DFT results

When C4Se6 (P21/c) is calculated with rVV10, the bulk modulus is 16 GPa.